Formula & Symmetry & System & Method & Remark & Result & experimental value \\
\hline
Fe$_{2}$TiO$_{5}$ (iron(III) titanate) & C2/c & Ni substituting for Fe, 1 in 8 & r2SCAN meta-GGA & doubtful & computed largest gap near E$_{F}$ 0.668 eV & undoped Fe2TiO5 (Cmcm): band gap 2.2 eV \\
SmTl & Pm$\bar{3}$m & - & GGA-PBEsol & - & magnetic moment per atom 2.97 Bohr magnetons per atom & - \\
Ru$_{2}$Ir$_{2}$Co & R3m & - & HSE06 hybrid DFT & - & magnetic moment per atom 0.55 Bohr magnetons per atom & - \\
SrAg$_{2}$In$_{5}$ & - & slab cut parallel to the (010) plane, about 12 Å thick (on the ordered crystal's own axes), with Pb for the outermost In & r2SCAN meta-GGA & - & work function Φ 3.65 eV & - \\
Ta$_{3}$W$_{4}$N$_{7}$ & P$\bar{6}$m2 & C substituting for N (site 4 of 4), 14.3% C & r2SCAN meta-GGA & - & lattice constant a 2.905 Å; unit cell dimension c 20.07 Å; mean dopant–neighbour distance over the 6 closest atoms 2.200 Å; per-atom volume change ΔV/V$_{0}$ 0.480 % & - \\
Mg$_{2}$Ir$_{3}$Sb & P$\bar{3}$m1 & (10$\bar{1}$0) face, 15.3 Å film & HISS & - & average DOS within approximately ±0.2 eV of the Fermi level 0.278 states/eV per atom & - \\
In$_{3}$Ga$_{4}$Ge$_{2}$ & P$\bar{6}$2m & (10$\bar{1}$0) face, 18.8 Å film & SevenNet-l3i5 (machine-learned potential) & - & E$_{surf}$ 0.30 J m-2 & - \\
Nb$_{4}$Cr$_{4}$CN$_{3}$ & Amm2 & neutral O at an interstitial site, 24-atom cell, from the pure elements & LAK & doubtful: it includes the strain energy of another functional's geometry & defect formation enthalpy ΔH$_{f}$ 2.60 eV & - \\
Mg2CdZn2O5 & I-4m2 & Li substituting for Cd, 1 in 5 & GGA-PBEsol & - & substitution energy 0.06 eV & - \\
Mg2RuGa3 & R-3m & Al substituting for Ga, 1 in 12 & SevenNet-0 (machine-learned potential) & - & substitution energy -0.10 eV & - \\
Co$_{4}$B$_{3}$ & C2/c & neutral Co vacancy defect (site 1 of 2), 42-atom cell, B-rich & r2SCAN meta-GGA & - & defect formation enthalpy ΔH$_{f}$ 1.05 eV & - \\
In$_{2}$PAs & P3m1 & neutral P vacancy defect (site 3 of 4), 48-atom cell & GGA-PBEsol & doubtful & net spin magnetisation per cell 0.244 μB; maximum atom-resolved spin moment 0.018 μB & - \\